DFT results

We ran r²SCAN+rVV10 on TaFeSe3 [P2_1/m] and found that its bulk modulus is 34 GPa. When La3Pt5 [P-62m] is calculated with DFT (r2SCAN), the volume is 22.5 Å³ per atom. When BeMg26Se27 [Fm-3m] is calculated with B3LYP, the magnetic moment is 0.00 μB per atom. When the (103) surface plane of Mg2Sc2Y [I4/mmm] is calculated with DFT-PBEsol, the surface energy is 1.10 J/m². We ran DFT (r2SCAN) on Ta3Gd12AsO28 [C2/m] and found that its bulk modulus is 141 GPa. We ran DFT (r2SCAN) on PbFCl-type lanthanum fluoroselenide and found that its formation energy is -3.35 eV per atom. When Sc4La4BO11 [C2/m] is calculated with DFT (r2SCAN), the magnetic moment is 0.00 μB per atom. When ZnC6O3NH14Cl [P-1] is calculated with r²SCAN+rVV10, the density is 1.86 g/cm³, the energy above competing phases is 157 meV/atom and the cohesive energy is 4.12 eV/atom. When the (112) surface plane of Ga3Ru [P4_2/mnm] is calculated with DFT (r2SCAN), the surface energy is 1.54 J/m². We ran DFT (r2SCAN) on Hg7CuAg16Si8O32 [P2] and found that its shear modulus is 20 GPa and its Young's modulus is 55 GPa. When Pd2K2Sb [P4/nmm] is calculated with DFT (r2SCAN), the magnetic moment is 0.00 μB per atom. When Ti8O13 [R-3] is calculated with r²SCAN+U, the shear modulus is 67 GPa and the Young's modulus is 176 GPa. We ran hybrid DFT (HSE06) on In2TeS4 [I4/m] and found that its calculated least direct gap is 2.71 eV. We ran DFT (r2SCAN) on Ga2CaTe4 [Cccm] and found that its electronic permittivity by r2SCAN is 8.70. When Sc5Si4 [Pnma] is calculated with DFT (r2SCAN), the volume is 19.0 Å³ per atom. When Bi2K3I6Br3 [P-3m1] is calculated with hybrid DFT (HSE06), the calculated least direct gap is 2.65 eV and the calculated band gap with spin-orbit coupling is 1.85 eV.